Q: What does r2SCAN meta-GGA give for La3Ni2Ge2 (No. 71) (remark: metallic, and in good metals electrons carry most of the heat)?
A: The bulk over shear modulus is 3.24, the longitudinal sound speed is 3.83 km/s, the transverse sound speed is 1.79 km/s, the mean sound speed is 2.02 km/s, the Debye temperature is 209 K and the minimum lattice thermal conductivity is 0.50 W/(m K).

Q: What does r2SCAN+U give for K3TiF6 (No. 2)?
A: The bulk over shear modulus is 4.20, the longitudinal sound speed is 4.23 km/s, the transverse sound speed is 1.80 km/s, the mean sound speed is 2.03 km/s, the Debye temperature is 236 K and the minimum lattice thermal conductivity is 0.66 W/(m K).

Q: What does r2SCAN+rVV10 give for Sr2LaAgTe4 (No. 10)?
A: The bulk over shear modulus is 2.22, the longitudinal sound speed is 3.46 km/s, the transverse sound speed is 1.84 km/s, the mean sound speed is 2.05 km/s, the Debye temperature is 188 K and the minimum lattice thermal conductivity is 0.38 W/(m K).

Task: estimate the r2SCAN meta-GGA result for Sc2AsO2 (No. 139) (remark: metallic, and in good metals electrons carry most of the heat).
Answer: bulk over shear modulus 3.46, longitudinal sound speed 5.60 km/s, transverse sound speed 2.56 km/s, mean sound speed 2.88 km/s, Debye temperature 347 K and minimum lattice thermal conductivity 0.97 W/(m K)

Q: What does r2SCAN+rVV10 give for C18H20N4 (No. 2)?
A: The bulk over shear modulus is 2.41, the longitudinal sound speed is 3.61 km/s, the transverse sound speed is 1.86 km/s, the mean sound speed is 2.09 km/s, the Debye temperature is 301 K and the minimum lattice thermal conductivity is 0.96 W/(m K).

Task: estimate the r2SCAN+rVV10 result for C15H13NO (No. 9).
Answer: bulk over shear modulus 2.15, longitudinal sound speed 3.85 km/s, transverse sound speed 2.06 km/s, mean sound speed 2.30 km/s, Debye temperature 331 K and minimum lattice thermal conductivity 1.0 W/(m K)

Q: What does r2SCAN meta-GGA give for Ba5Eu8Zn4O21 (No. 87)?
A: The bulk over shear modulus is 2.27, the longitudinal sound speed is 5.11 km/s, the transverse sound speed is 2.69 km/s, the mean sound speed is 3.01 km/s, the Debye temperature is 365 K and the minimum lattice thermal conductivity is 0.97 W/(m K).

Q: What does r2SCAN meta-GGA give for Zr2Ni9Ga (P4/mmm) (remark: metallic, and in good metals electrons carry most of the heat)?
A: The bulk over shear modulus is 2.23, the longitudinal sound speed is 5.89 km/s, the transverse sound speed is 3.12 km/s, the mean sound speed is 3.49 km/s, the Debye temperature is 451 K and the minimum lattice thermal conductivity is 1.3 W/(m K).